At the G0W0@ωB97X-D3(BJ)//ωB97X-D3(BJ) level, gaseous Cu(Me-amd)2 (name: bis(N,N'-dimethylacetamidinato)copper) (remark: not checked against measurements) shows a binding energy of occupied level 1, counted from the highest, with levels of like energy grouped of 7.2 eV, a binding energy of occupied level 2, counted from the highest, with levels of like energy grouped of 7.4 eV, a binding energy of occupied level 3, counted from the highest, with levels of like energy grouped of 7.4 eV, a binding energy of occupied level 4, counted from the highest, with levels of like energy grouped of 7.9 eV, a binding energy of occupied level 5, counted from the highest, with levels of like energy grouped of 9.3 eV and a binding energy of occupied level 6, counted from the highest, with levels of like energy grouped of 9.6 eV. At the r2SCAN+rVV10 level, a bilayer of H-WSeTe (Se-W-Te from the bottom) with its upper layer shifted 5/12 of the cell's long diagonal from AbA AcA stacking (sites lettered from the bottom, anions in capitals, AbA BaB is at 1/3) (remark: not checked against measurements) shows a relative energy with respect to AbA BaB stacking of 12.79 meV per unit cell, a distance from the top atomic plane of the lower layer to the bottom atomic plane of the upper layer of 3.468 Å and an electrostatic potential difference (vacuum above minus vacuum below) of 1400.0 mV. According to rev-vdW-DF2, Ir(CH2CHCH2)(CO)3* dissociation to Ir(CH2CCH2)(CO)3* + H* on CO/Ir(211) with 7.7 CO species/nm² (1.82 nm² of surface per periodic cell) (remark: this method missed its lab check on clean surfaces' barriers) has an Ea,app (from the gas-phase reactant) of -2.58 eV and a transition-state destabilisation relative to the clean surface, both energies referenced to the gas (positive = less stable) of 1.36 eV. According to HSE06 on r2SCAN+rVV10 geometries, zinc blende GaN co-doped with 37.5% Zn and 12.5% W on the cation sites (zero external stress, random alloy modelled by one Ga24Zn18W6N48 SQS) (remark: not checked against measurements) has a valence band edge relative to the wurtzite VBM, with levels aligned at the anions of -0.51 eV and a shift of the conduction band minimum from its wurtzite-phase value, referenced to the anions of 0.57 eV. According to PBEsol on rescaled r2SCAN geometries, a free-standing 3.01 nm thick (11-20) film of Os (space group P63/mmc) (22 atomic layers, 300 K, current along [1-100]) (remark: not checked against measurements; functionals differ widely on its moments) has a ballistic conductance per unit width of 25.8 G₀/nm, a ballistic conductance per unit area of 0.665 ×10¹⁵ S/m², a (G_bal/A)/(G_bal/A)_bulk of 0.586 and a conductivity ratio σ/σ_bulk assuming equal, constant relaxation times of 0.253. At the r2SCAN+rVV10 level, the etch step Cl(g) → Cl (on the site's own Si), with the surface's Ge-Si parted (the first reaction of Cl• near the Si-Si back bond of (*Ge)(*Si)SiCl2; once the site has reacted with 1 Cl2) on Si0.5Ge0.5(100)-(2×1) slab with every dimer atom bonded to a single Cl (simulation cell with a 1.22 nm² cross-section parallel to the surface) (remark: includes the strain of a crowded layer; its electronic state is in doubt; one random arrangement of the alloy; the etchant has already bound at the start; the saddle may be that of another motion) shows a ΔE_ZPE for the forward barrier, taken from the beginning of the path of -0.02 eV. At the rev-vdW-DF2 level, adsorbed CH2CNH on Pt(111) shows a d(C_ads–Pt_surf), shortest of 2.03 Å, a d(N_ads–Pt_surf), shortest of 2.04 Å, a d_max(C-H) within the adsorbate of 1.10 Å, an adsorbate C–C bond length of 1.45 Å, an internal C-N bond length of the adsorbate of 1.33 Å and an internal N-H bond length of the adsorbate of 1.03 Å. According to r2SCAN+rVV10, N2O adsorbed on a free monolayer of WSe2 (coverage 0.66 per nm², intact) (remark: not checked against measurements) has an E_slab+ads − E_slab − E_ads,free of -0.18 eV. According to HSE06-D3(BJ)//r2SCAN+rVV10 with a ωB97M-V cluster correction, the etch step (*N)2(*NH)Si(CF3) + HF(g) + H2O(g) → (*N)2SiF(CF3) + *NH2 + H2O(g) (HF breaking the Si-N back bond (to *NH), with H2O as the proton's relay) on (0001)-oriented β-Si3N4 covered by NH2 and NH species at respective areal densities of 6.0 and 6.0 per nm² (computational cell spanning 1.50 nm² in the surface plane) (remark: not checked against measurements; the path runs on past a lower adduct) has an E(separated products) − E(separated reactants) of 1.31 eV, a final-state energy relative to the separated reactants (products still adsorbed) of 0.94 eV and a desorption energy of the gas-phase product of 0.37 eV. According to DD-PBE0 on HSE06 geometries, an O–As defect pair (O_As–As_Ga) in GaAs (charge 0, spin 1/2, about C3v symmetry, nucleus: Ga with 4 As at 2.45 to 2.49 Å, 6.82 Å from the atom with the most spin, mean of 6 alike) (remark: this charge is never the stable one; the cell is far too small for this state; the isotropic part lacks core polarization) has an A_iso(⁶⁹Ga) of 115 MHz and a Ga-69 dipolar hyperfine constant A_dip (A∥ = A_iso + 2A_dip) of 1.79 MHz. According to HSE06, a vacancy–Y defect pair (V_O–Y_Hf) in ZrHfO4 (space group Pc) (polar orthorhombic phase, Hf and Zr in alternate (001) planes, charge 0, spin 1/2, on the O site with 2 Hf and 1 Zr at a mean 2.11 Å, about C1 symmetry, nucleus: O with 2 Hf at 2.02 to 2.21 Å and 1 Zr at 2.15 Å, 4.05 Å from the atom with the most spin) has an isotropic ¹⁷O HFCC of -8.38 MHz, a uniaxial hyperfine constant b of the oxygen-17 nucleus (A∥ = a + 2b) of -2.21 MHz, a nuclear quadrupole coupling constant of ¹⁷O of 1.68 MHz, an EFG asymmetry parameter η of 0.48, a Voronoi atomic spin population ρ of 0.039 electrons and a spin-up minus spin-down s occupation in the atom's PAW sphere of 0.001 electrons. At the GGA-PBEsol level, antipolar orthorhombic (Pbca) Hf0.5Zr0.5O2 co-doped with 6.25 cat.% Ba and 12.5 cat.% Ta (zero external stress, random alloy modelled by one Hf13Zr13Ta4Ba2O64 SQS) (remark: not checked against measurements) shows a pseudocubic short-axis length of 5.039 Å, a second-longest pseudocubic lattice parameter of 5.091 Å and a largest of the three pseudocubic cell lengths of 5.264 Å. At the r²SCAN level, an O atom (bonded to 1 In, 2 Ga and 1 Zn; to 2 Ga and 1 Zn without the defect; 3.83 Å from the defect) at an O vacancy with one H 2.1 Å away (charge -1; as H on metal; the missing O was bonded to 2 In, 1 Ga and 1 Zn; the metals nearest to the vacant site are In at 1.3 Å, In at 2.1 Å, Ga at 2.3 Å, Zn at 2.7 Å and Ga at 3.4 Å) in a-InGaZnO4 obtained at a quenching rate of 3 K ps⁻¹ (remark: such values missed their lab check; a learned potential made the glass; metals trap two of the electrons, and in HSE06 such forms are almost never as stable as charge +1) shows a ¹⁷O quadrupole coupling C_Q (eQV_zz/h) of -3.97 MHz and an EFG asymmetry parameter η of 0.67. At the r2SCAN with HSE06 band edges + a polaron self-interaction correction level, Cd substituting for Hf (Cd_Hf) in HfSiO4 (space group I4_1/amd) (remark: a charge may not be stable) shows a zero-phonon energy for electron capture at a centre of charge -1 of 5.76 eV, a lattice reorganization energy λ (e⁻ capture, initial q = -1) of 1.11 eV, an average vibrational quantum for electron capture by a centre of charge -1 of 73 meV, a Huang–Rhys factor (lower bound) for electron capture in the -1 charge state of 15.3, a classical electron capture barrier for charge state -1 of 4.84 eV and an emission bandwidth at 300 K for electron capture by a center of charge -1 of 0.71 eV. At the RPBE level, Cu at the coincidence-site-lattice interface Ir(111)/bcc Ta(110) (area per solute 0.77 nm², surface cell ratio 6:5, relative rotation 19.5°, residual Ta strain 0.8% / -1.3%) (remark: not checked against measurements; an idealized interface, with no sites tried inside the Ta) shows a segregation energy at the most stable site, relative to a substitutional site in bulk Ir (negative = favorable segregation) of -0.19 eV. At the HSE06 on r2SCAN geometries level, cobalt interstitial in amorphous Hf2Si2O5N2 (defect charge +3, EF at mid-gap, mean over cells (lowest-energy site in each)) (remark: not checked against measurements; a learned potential made the glass; charge or spin leaves the guest in some cells) shows a solution energy relative to a free Co atom of -1.16 eV. According to LAK on r2SCAN geometries, an H atom (of a hydroxyl; nearest O at 0.987 and 1.75 Å; its O has Ga at 1.93 Å (which has 5 O), In at 2.23 Å (6 O)) at interstitial H (charge +1; as a hydroxyl; nearest metals Ga at 2.4 Å, In at 2.6 Å, Ga at 2.7 Å, Ga at 3.1 Å and Ga at 3.2 Å) in amorphous In-Ga-Zn oxide (In:Ga:Zn = 3:2:1) (remark: such values missed their lab check, which had only other elements; a learned potential made the glass; includes a lasting rearrangement of the glass) has a C_Q(²H) of 0.224 MHz and an EFG asymmetry parameter η of 0.10. At the r2SCAN+rVV10 level, the reaction Si-N + HCl → Si-Cl + H-N of one molecule with one Si-N bond in Hf2Si2O5N2 in non-crystalline form (at one Si–N bond (1.7 Å) chosen for its low-lying transition state, where the attacked Si has 3 O and 1 N neighbors and the leaving N has 2 Si and 2 Hf, at 88°, 121° and 142° to the bond) (remark: barely checked against measurements; a learned potential made the glass; probably about 0.2 eV too low, to judge by coupled cluster on molecules; the search is unsure in glasses with a metal; the highest of 2 saddles; includes the molecule's move from another atom, where it may react more easily; the attacked bond doesn't fully break) shows a transition-state energy above the molecule's lowest state beside the bond of 0.55 eV. At the HSE06 ΔSCF on r2SCAN+rVV10 geometries level, a surface Hf atom (bonded to 6 O, and to N of the adsorbate; 1.9 Å below the adsorbate-free surface's top heavy atom) beside reacted Sn(NMe2)4 (turned into C8H25N4Sn (with H from the slab, on Hf and O)) on hydroxylated (-111) surface of monoclinic HfO2 (2.3 terminal OH/nm², 2.3 bridging OH/nm², 2.3 H2O/nm²) (coverage 0.76 × 10¹⁴ cm⁻²) (remark: its lab check passed, but had no case like this; its calibration, in a metal, may not carry over; other products may be lower; less sure for a transition metal in a compound) shows an EB(Hf 4f7/2) (adsorbate-free surface E_vac = 0, calibrated to one experimental line) of 20.94 eV. According to r²SCAN, an O atom (bonded to 4 Zn; 3.91 Å from the defect) at interstitial H (charge -1; as H on metal; nearest metals Zn at 1.7 Å, Ga at 1.7 Å, Zn at 2.5 Å, Zn at 2.9 Å and Zn at 3.1 Å) in amorphous In-Ga-Zn-O (In:Ga:Zn = 1:3:6) (remark: not checked against measurements; a learned potential made the glass; usually not the lowest form at this charge; without the cell's charged background, about 0.2 eV higher per unit of positive charge; with the core hole its sign may differ) has an initial-state O 1s core-level binding energy shift relative to the O average in the defect-free film of -0.26 eV and an initial-state chemical shift of the O 1s XPS binding energy from the same atom's defect-free value of 0.03 eV. According to harmonic transition-state theory on rev-vdW-DF2, the reaction Co(tmeda)Cl2* → Co(tmeda)Cl* + Cl* on Si-terminated CoSi2(111) precovered with 5.4 CH3 per nm² (1.49 nm² cell, tmeda: tetramethylethylenediamine) (remark: this method missed its lab check on clean surfaces' barriers; the surface itself rearranges; the barrier may be too low, as DFT didn't follow the whole path; any barrier to entering the layer is left out; may be too fast, as any rise to the separated fragments isn't counted) has a log10 γ (reaction probability per gas-phase collision with the surface, no blocking by the layer, 300 °C) of 0.0. At the rev-vdW-DF2 level, atomic C adsorbed on Ni/Si-terminated NiSi(111) precovered with 8.6 CO per nm² (1.16 nm² cell) (remark: this method missed its lab check on clean surfaces; the surface itself rearranges) shows a ΔEf [CH4(g)/H2(g) reference] of 2.07 eV and an E_ads − E_ads(clean surface), positive if weaker of 0.11 eV. At the transition-state theory on RPBE with r2SCAN+rVV10's prefactor level, Fe/TiC(100) (single adatom, bare surface) (remark: the same calculation in r2SCAN+rVV10 missed its lab check on barriers) shows a hop frequency per pathway in the easiest direction at 25 °C of 3.1e+08 s⁻¹, a hop frequency per pathway in the easiest direction at 100 °C of 2.2e+09 s⁻¹, a hop frequency per pathway in the easiest direction at 250 °C of 2e+10 s⁻¹ and a hop frequency per pathway in the easiest direction at 400 °C of 7e+10 s⁻¹. At the r²SCAN level, 3C-SiC (F-43m) with Cd on 1.56% of the Si sites (7.6×10²⁰ cm⁻³) (periodic array of neutral dopants, at the undoped r2SCAN lattice) (remark: not checked against measurements) shows a ⟨Δa/a⟩ expected on full cell relaxation of 0.259 %, a Δa/a per unit doping concentration of 3.43 Å³ and a calculated ΔEg from dopant-induced strain only of 0.005 eV. According to GGA-PBEsol, Zr replacing Al at the Σ5 (310) symmetric tilt boundary about [001] in the θ phase CuAl2 (area per solute atom of 0.91 nm²) (remark: not checked against measurements) has a segregation energy at the most stable site, relative to a substitutional site in bulk CuAl2 (negative = favorable segregation) of -0.62 eV. According to PW6B95-D3(BJ)//ωB97X-D3(BJ), the reactant complex of the gas-phase ligand exchange SiH(CH3)2(N(CH3)2) + BH3 → SiH2(CH3)(N(CH3)2) + BH2CH3 (singlet state) (remark: not checked against measurements) has a ΔH(298 K) relative to separated reactants of -140.6 kJ mol⁻¹. According to harmonic transition-state theory on RPBE//rev-vdW-DF2, the reaction HCOOH* → HCO* + OH* on Ru(10-15) precovered with 2.2 tmm per nm² (1.35 nm² cell, tmm: trimethylenemethane) (remark: the layer has a lower arrangement that the search missed; counts from the reactant's rearranged layer; the search may have missed a lower arrangement of the layer; any barrier to entering the layer is left out) has a log10 γ (reaction probability per gas-phase collision with the surface, no blocking by the layer, 300 °C) of -3.6. According to LDA, a zb-AlN supercell whose cation sublattice is 4.17% silicon and whose anion sublattice is 4.17% carbon (zero external stress, random alloy modelled by one Al46Si2C2N46 SQS) (remark: not checked against measurements) has an energy relative to the wurtzite phase of 44.0 meV per formula unit. According to r2SCAN-D4/SMD//B3LYP-D4, the aqueous cleavage of the Si-N bond of Si(OSi(OH)3)(OH)2-NHSiH3 (a cluster model of nitride with silica on it) by water (helped by NH3) (3 further explicit waters, etchant at 1 mol/L, associative path) (remark: this method missed its lab check; ωB97M-V's Si-N barriers are far below those from measured etch rates) has a free energy of activation ΔG_act (25 °C, max. rise from reactants or any prior minimum) of 42.3 kJ mol⁻¹ and a log₁₀(k_TST/s⁻¹) per bond (25 °C, [etchant] = 1 M) of 5.4. At the r2SCAN+rVV10 level, the reaction N(surface) + 3 HF(g) → 3 F(surface) + NH3(g) on originally bare ZrN(100) in which 9.5 N per nm² were replaced by 3 F apiece (simulation cell with a 0.84 nm² cross-section parallel to the surface) (remark: not checked against measurements; a rebuilt layer, which a real surface needn't reach; its electronic state is in doubt) shows a mean energy change of the reaction on going from zero to this coverage of -4.05 eV and a mean reaction energy between 7.2 nm⁻² and this coverage of -3.84 eV. At the LAK with a full core hole on r2SCAN geometries level, an O atom (neighbours In at 2.06 Å (which has 5 O), Zn at 2.13 Å (5 O), In at 2.15 Å (6 O), In at 2.29 Å (7 O)) in amorphous In-Ga-Zn-O (In:Ga:Zn = 4:1:1) (pristine structure from quench run 7, 1 eV line broadening, absolute energy scale set by the measured peak of ZnO) (remark: not checked against measurements; a learned potential made the glass) shows an absolute height of the 1st of 2 peaks in the oxygen K-edge absorption spectrum of 1.06 Mb and a σ_abs at O K-edge peak 2 of 2 of 0.76 Mb. According to r²SCAN, an O atom (bonded to 4 In; 3.08 Å from the defect) at interstitial H (charge -1; as a hydroxyl; nearest metals Ga at 2.3 Å, Ga at 2.5 Å, In at 2.5 Å, In at 3.2 Å and In at 3.2 Å) in amorphous ternary oxide containing indium and gallium in a mole ratio of 1 to 1 (remark: such values missed their lab check; a learned potential made the glass; metals trap two of the electrons, and in HSE06 such forms are almost never as stable as charge +1; includes a lasting rearrangement of the glass; the sign means little, as η is near 1) has a ¹⁷O quadrupole coupling C_Q (eQV_zz/h) of -2.99 MHz and an EFG asymmetry parameter η of 0.98.